First-principles data

Crystal; Space group; Case; Theory; Remark; Result
CsCl-type LuRh (211); -; -; DFT (PBE); -; surface energy γ 1.55 J/m2
orthorhombic AsCa3N; -; -; the study of doping limits (r2SCAN+rVV10, against HSE06's band edges); -; "Fermi-level limit for hole doping, measured upward from the top of the valence band -0.26 eV; n-type Fermi-level pinning position below the conduction band edge -0.65 eV"
YPd intermetallic; Cmcm; -; DFT (r2SCAN); -; magnetic moment 0.00 μB/atom
cobalt phosphide (CoP2); Pa-3; -; DFT (r2SCAN); -; ΔE_f -0.27 eV/atom
lead mercury fluoride (PbHg2F6); Immm; -; DFT (r2SCAN); -; magnetic moment 0.00 μB/atom
lutetium yttrium aluminum oxide (LuYAl2O6); Pmn2_1; -; DFT (r2SCAN); -; "E_ST(h⁺) 0.51 eV; energy of the self-trapped hole level above the valence band maximum 1.80 eV"
TlInF6; R-3; (01-12) surface, atoms: as cut; r2SCAN+rVV10; -; "semilocal ionization energy 11.36 eV; electron affinity (semilocal DFT) 8.03 eV"
SnSe:Na ([Na] = 10^19.7 cm⁻³, growth temperature 700 °C, anion share 0.9); -; -; HSE (33% exact exchange) defect energies in mass action; -; "log₁₀ of the free-hole density n_h in cm⁻³ 19.90; log10(compensating charge concentration [cm^-3]) 16.82; log₁₀ solid solubility (cm⁻³) 20.09; μ − μ_sat -0.129 eV"
CuI, doped with 10^19.25 cm⁻³ Se, grown at 350 °C with anion share 0.6; -; -; VASP (PBEsol with hybrid band edges); -; "log₁₀ of the free-hole density n_h in cm⁻³ 18.77; log10(compensating charge concentration [cm^-3]) 19.01; log₁₀ solid solubility (cm⁻³) 16.79; μ − μ_sat 0.159 eV"
hafnium indium nitride (Hf2In2N); P6_3/mmc; nonmagnetic calculation; DFT (r2SCAN); -; "ρ 10.68 g/cm³; atomisation energy per atom 5.36 eV/atom; DOS(E_F) 0.378 per eV per atom"
Ba in 30 nm of Ga22In14N36; -; -; VASP (PBE+U); -; "defect level position above E_v 1.015 eV; electron capture barrier height 0.112 eV; log10(τ_SRH) -8.76 s; internal quantum efficiency at 1000 A/cm² 6.14 %"
ordered Rb0.5K0.5AlSi (001); Pmma; -; DFT (r2SCAN); -; surface energy γ 0.07 J/m2
NaLi2Ag intermetallic; P4/mmm; -; DFT-LDA; -; cell volume per atom 19.1 Å^3/atom
hafnium tungsten carbide (Hf2WC3); C2/m; -; DFT (r2SCAN); -; cell volume per atom 11.6 Å^3/atom
actinium aluminum germanide (AcAlGe); Imma; (112) facet; DFT (r2SCAN); -; surface energy γ 0.86 J/m2
strained Si with [B] = 1×10¹⁷ cm⁻³ and ε = −0.55%; -; -; VASP (PBEsol); -; "dopant binding energy E_B 36.0 meV; root-mean-square radius 2.99 nm; freeze-out temperature 145 K"
yttrium thorium nitride (YThN2); I4_1/amd; (100) facet; DFT (r2SCAN); -; surface energy γ 1.17 J/m2
antiperovskite OSnSr3 (110); Pm-3m; -; DFT (PBE); -; surface energy γ 0.62 J/m2
potassium thallium iodide (K3TlI4); Pm-3m; -; hybrid DFT (HSE06); -; theoretical E_g 3.30 eV
LaPd3Al2 intermetallic; P6/mmm; -; DFT (r2SCAN); -; "ρ 7.75 g/cm³; atomisation energy per atom 4.80 eV/atom; DOS(E_F) 0.498 per eV per atom"
ordered CdTe0.75Se0.25; Pmm2; -; r2SCAN+rVV10; -; cell volume per atom 33.0 Å^3/atom
CeThO4; R-3m; (0001) surface, another cut; r2SCAN+rVV10; -; surface energy γ 2.26 J/m2
lanthanum iridium boride (LaIr3B2); P6/mmm; (20-21) facet; r2SCAN+rVV10; -; surface energy γ 2.04 J/m2
potassium lanthanum indium nitride (KLa5In2N2); Pmma; -; DFT (PBE); -; ΔE_f -0.71 eV/atom
calcium beryllium oxide (CaBeO2); P3_121; -; r2SCAN+rVV10; -; "ρ 3.24 g/cm³; energy relative to competing phases 36 meV/atom; atomisation energy per atom 6.07 eV/atom"
Ca2FN; I4_1/amd; -; hybrid DFT (HSE06); -; theoretical direct band gap 3.14 eV
Er3Pt2; R-3; (2-1-16) surface; DFT (r2SCAN); -; vacuum work function 3.38 eV
manganese gallium carbide (Mn3GaC); Pm-3m; (100) facet; PET-MAD, on structures that it relaxed and DFT didn't; on the Mn2C side of (100), with the saddle 0.32 eV below the gas; H2 dissociation barrier starting from the gas-phase molecule, with energies and relaxed structures from a machine-learned interatomic potential 0.00 eV
four-coordinate vacancy with Sn and Al neighbors in Y2O3 (Δμ(O) = −4 eV); -; -; VASP (PBEsol, Makov-Payne); -; "thermodynamic trap depth for the first electron 2.52 eV; effective electron correlation energy U -0.266 eV"
SrCaPt intermetallic; F-43m; -; DFT (PBE); -; magnetic moment 0.00 μB/atom
HN2Ta6 (11-21); P-31m; -; DFT (r2SCAN); -; surface energy γ 2.26 J/m2
Al2GeLi6O8; P-1; -; DFT (r2SCAN); -; magnetic moment 0.00 μB/atom